Lu4HfZrN6 (space group C2/m) was studied in r2SCAN+SOC (remark: doubtful: it includes the strain energy of another functional's geometry), where its heat of formation equals -2.06 eV/atom.